Computed values

V4TaZr (space group F-43m); AM05; average volume per atom 15.2 Å3/atom
PbCd3Te4 (space group Pmm2); r²SCAN+rVV10; reciprocal of the direction-averaged inverse hole effective mass 0.715 m_e